{"formula": "orthorhombic PtNiGe", "sg": "Pmmn, no. 59", "case": "(100) face, d_slab = 5.6 Å", "xc": "MACE-MPA-0 (machine-learned potential)", "γ_surf [J/m2]": 1.11}
{"formula": "orthorhombic GaAlN2", "sg": "Pmn21, no. 31", "case": "(100) face, d_slab = 4.7 Å", "xc": "PBE+D3(BJ)", "remark": "doubtful: it includes the strain energy of another functional's geometry", "γ_surf [J/m2]": 2.45}
{"formula": "orthorhombic La3Pb7", "sg": "Cmmm, no. 65", "case": "(100) face, d_slab = 9.5 Å", "xc": "PBE+rVV10L", "remark": "doubtful: it includes the strain energy of another functional's geometry", "γ_surf [J/m2]": 0.79}
{"formula": "rhombohedral NiFe", "sg": "R-3m, no. 166", "case": "(11-20) face, d_slab = 3.8 Å", "xc": "DFT-r2SCAN", "magnetic moment [μ_B/atom]": 1.91}
{"formula": "HfTiO4", "sg": "I-4m2", "case": "(100) surface, 3.9 Å film", "xc": "DFT (LDA)", "ionization energy [eV]": 7.34}
{"formula": "KNaTaNbO6", "sg": "Pmmm", "xc": "GW (G₀W₀@PBE)", "computed band gap [eV]": 2.94}
{"formula": "LaRu4P12", "sg": "Im-3", "xc": "BLYP", "DOS within ~0.4 eV of EF [states/eV per atom]": 0.240}
{"formula": "HgSbTe2", "sg": "P-6m2", "case": "(11-20) surface, 7.7 Å film", "xc": "DFT-PBE", "remark": "doubtful", "DOS within ~0.2 eV of EF [states/eV per atom]": 0.526}
{"formula": "monoclinic Hf4CN3", "sg": "C2/m, no. 12", "case": "(010) face, d_slab = 4.8 Å", "xc": "DFT-r2SCAN", "avg. NN distance rNN [Å]": 2.204, "film thickness (nucleus to nucleus) [Å]": 3.279, "shortest interatomic distance [Å]": 2.190}
{"formula": "trigonal WMo2", "sg": "P-3m1, no. 164", "case": "(10-10) face, d_slab = 15.3 Å", "xc": "MACE-MPA-0 (machine-learned potential)", "γ_surf [J/m2]": 3.11}
{"formula": "monoclinic SiGe5N8", "sg": "Pm, no. 6", "case": "S-on-N substitution (site 1 of 8), substituted fraction x = 1/16", "xc": "DFT-r2SCAN", "remark": "doubtful", "ΔE_sub [eV]": 3.78}
{"formula": "ScPdSb", "case": "(110) film, slab thickness of about 9 Å, surface indexed in the ordered cell", "xc": "DFT-HSE06", "ionization energy [eV]": 3.89}
{"formula": "MoSi2-type Ti2Zn", "sg": "I4/mmm, no. 139", "case": "Cu-on-Zn substitution, substituted fraction x = 1/9", "xc": "DFT-PBEsol", "DOS within ~0.4 eV of EF [states/eV per atom]": 0.906}
{"formula": "rhombohedral BiSb3Se6", "sg": "R3m, no. 160", "xc": "PET-MAD-S 1.6+D3(BJ) (machine-learned potential)", "incompressibility [GPa]": 38}
{"formula": "monoclinic Y2Al3SnSi", "sg": "Cm, no. 8", "case": "(010) face, d_slab = 4.1 Å", "xc": "DFT-PBEsol", "DOS within ~0.2 eV of EF [states/eV per atom]": 0.646}
{"formula": "cubic Nb6BiSb", "sg": "Pm-3, no. 200", "case": "neutral Sb vacancy, 32-atom simulation cell, with respect to the elemental phases", "xc": "DFT-PBE", "remark": "doubtful: it includes the strain energy of another functional's geometry", "formation enthalpy [eV]": 5.01}
{"formula": "h-barium titanate", "case": "Fe-on-Ti substitution (site 2 of 2), substituted fraction x = 1/6", "xc": "DFT-r2SCAN", "total spin moment ms of the cell [μ_B]": 4, "maximum spin magnetic moment on a single atom [μ_B]": 3.415}
{"formula": "BaSnPCl", "sg": "R3m", "xc": "DFT (LDA)", "computed minimum direct energy gap [eV]": 1.121}
{"formula": "trigonal Cd6S3TeSe2", "sg": "P31m, no. 157", "xc": "Stillinger-Weber (force field)", "Voigt–Reuss–Hill shear modulus [GPa]": 33.02, "Hill-averaged Young's modulus [GPa]": 82.58, "ω_max(Γ) of the simulation cell [cm-1]": 357.7, "enthalpy of mixing ΔH_mix from the P3m1 end members Cd2SSe and Cd2STe [meV/atom]": -0.013, "Poisson's ratio (Hill)": 0.250, "polycrystalline P-wave velocity [km/s]": 4.294}
{"formula": "orthorhombic HfWO5", "sg": "Pmc21, no. 26", "xc": "DFT-r2SCAN", "E_form [eV atom⁻¹]": -2.69}
{"formula": "tetragonal Ba2HfZrO6", "sg": "P4/mmm, no. 123", "xc": "DFT-PBE", "single-crystal elastic constant C44 [GPa]": 89.46}
{"formula": "HfSSe", "sg": "P3m1", "case": "sheet, 1 layer", "xc": "DFT (LDA)", "cleavage energy [J/m2]": 0.31}
{"formula": "orthorhombic iron antimonate (FeSbO4)", "sg": "F222, no. 22", "case": "neutral O vacancy (next to 2 Fe and 1 Sb), 36-atom host supercell", "xc": "DFT-r2SCAN", "mean outward relaxation of the nearest neighbours around the defect [Å]": 0.033, "max. displacement of host atoms [Å]": 0.184}
{"formula": "trigonal LiAuSn2", "sg": "P-3m1, no. 164", "xc": "PET-OMAD-S (machine-learned potential)", "E_form [eV atom⁻¹]": -0.31}